HSE06 (relaxed in HSE06) run on one H atom captured in an O vacancy in a-InGaZnO_x (In:Ga:Zn = 3:1:2), 14 sampled sites that can trap electrons, Fermi level at the conduction band minimum (remark: a learned potential made the glass; not checked against measurements) finished: percentage of sites with q = +1 as the lowest-energy charge state = 100 %
DD-PBE0 run on an O vacancy holding one H in amorphous InGaZnO4 of low density (5.24 g/cm³), 24 sampled sites that can trap electrons, Fermi level at the conduction band minimum (remark: a learned potential made the glass; not checked against measurements) finished: percentage of sites with q = +1 as the lowest-energy charge state = 54 %, percentage of sites with q = -1 as the lowest-energy charge state = 46 %
HSE06 (relaxed in HSE06) run on hydrogen interstitial (H_i) in amorphous In-Zn oxide with In:Zn = 1:1, 26 sampled sites that can trap electrons, Fermi level at the conduction band minimum (remark: a learned potential made the glass) finished: percentage of sites with q = +1 as the lowest-energy charge state = 100 %
DD-PBE0 run on one H atom captured in an O vacancy in a-InGaZnO_x (In:Ga:Zn = 3:1:1), 20 sampled sites that can trap electrons, Fermi level at the conduction band minimum (remark: a learned potential made the glass; not checked against measurements) finished: percentage of sites with q = +1 as the lowest-energy charge state = 100 %
HISS run on H_i in a-In-Ga-Zn-O (In:Ga:Zn = 1:1:2), 32 sampled sites that can trap electrons, Fermi level at the conduction band minimum (remark: a learned potential made the glass) finished: percentage of sites with q = +1 as the lowest-energy charge state = 94 %, percentage of sites with q = -1 as the lowest-energy charge state = 6 %
HSE06 run on one H atom captured in an O vacancy in a-InGaZnO_x (In:Ga:Zn = 2:3:1), 24 sampled sites that can trap electrons, Fermi level at the conduction band minimum (remark: a learned potential made the glass; not checked against measurements) finished: percentage of sites with q = +1 as the lowest-energy charge state = 100 %
DD-PBE0 run on an O vacancy holding one H in amorphous In-Ga-Zn oxide (In:Ga:Zn = 5:1:6), 20 sampled sites that can trap electrons, Fermi level at the conduction band minimum (remark: a learned potential made the glass; not checked against measurements) finished: percentage of sites with q = +1 as the lowest-energy charge state = 95 %, percentage of sites with q = -1 as the lowest-energy charge state = 5 %
HSE06 run on interstitial H in amorphous Ga-Zn oxide (Ga:Zn = 5:1), 32 sampled sites that can trap electrons, Fermi level at the conduction band minimum (remark: a learned potential made the glass) finished: percentage of sites with q = +1 as the lowest-energy charge state = 84 %, percentage of sites with q = -1 as the lowest-energy charge state = 16 %
HSE06 run on hydrogen interstitial (H_i) in amorphous In-Ga oxide with In:Ga = 3:1, 32 sampled sites that can trap electrons, Fermi level at the conduction band minimum (remark: a learned potential made the glass) finished: percentage of sites with q = +1 as the lowest-energy charge state = 100 %
r2SCAN run on one H atom captured in an O vacancy in a-InGaZnO_x (In:Ga:Zn = 4:2:3), 17 sampled sites that can trap electrons, Fermi level at the conduction band minimum (remark: a learned potential made the glass; not checked against measurements) finished: percentage of sites with q = +1 as the lowest-energy charge state = 100 %
HISS run on H_i in a-In-Ga-Zn-O (In:Ga:Zn = 2:1:2), 28 sampled sites that can trap electrons, Fermi level at the conduction band minimum (remark: a learned potential made the glass) finished: percentage of sites with q = +1 as the lowest-energy charge state = 93 %, percentage of sites with q = -1 as the lowest-energy charge state = 7 %
HSE06 (relaxed in HSE06) run on H_O in a-InGaO (In:Ga = 1:2), 22 sampled sites that can trap electrons, Fermi level at the conduction band minimum (remark: a learned potential made the glass; not checked against measurements) finished: percentage of sites with q = +1 as the lowest-energy charge state = 100 %
DD-PBE0 run on hydrogen interstitial (H_i) in amorphous In-Ga oxide with In:Ga = 2:1, 32 sampled sites that can trap electrons, Fermi level at the conduction band minimum (remark: a learned potential made the glass) finished: percentage of sites with q = +1 as the lowest-energy charge state = 100 %
HISS run on H_i in a-In-Ga-Zn-O (In:Ga:Zn = 2:1:3), 28 sampled sites that can trap electrons, Fermi level at the conduction band minimum (remark: a learned potential made the glass) finished: percentage of sites with q = +1 as the lowest-energy charge state = 96 %, percentage of sites with q = -1 as the lowest-energy charge state = 4 %
DD-PBE0 run on H_i in a-In-Ga-Zn-O (In:Ga:Zn = 10:1:1), 28 sampled sites that can trap electrons, Fermi level at the conduction band minimum (remark: a learned potential made the glass) finished: percentage of sites with q = +1 as the lowest-energy charge state = 100 %
r2SCAN run on an O vacancy holding one H in amorphous In-Ga oxide (In:Ga = 1:1), 24 sampled sites that can trap electrons, Fermi level at the conduction band minimum (remark: a learned potential made the glass; not checked against measurements) finished: percentage of sites with q = +1 as the lowest-energy charge state = 100 %
HSE06 run on an O vacancy holding one H in amorphous In-Ga-Zn oxide (In:Ga:Zn = 2:1:1), 24 sampled sites that can trap electrons, Fermi level at the conduction band minimum (remark: a learned potential made the glass; not checked against measurements) finished: percentage of sites with q = +1 as the lowest-energy charge state = 100 %
r2SCAN run on an O vacancy holding one H in amorphous In2O3, 8 sampled sites that can trap electrons, Fermi level at the conduction band minimum (remark: a learned potential made the glass; not checked against measurements) finished: percentage of sites with q = +1 as the lowest-energy charge state = 100 %
HSE06 (relaxed in HSE06) run on H_O in a-InGaO (In:Ga = 1:5), 22 sampled sites that can trap electrons, Fermi level at the conduction band minimum (remark: a learned potential made the glass; not checked against measurements) finished: percentage of sites with q = +1 as the lowest-energy charge state = 86 %, percentage of sites with q = -1 as the lowest-energy charge state = 14 %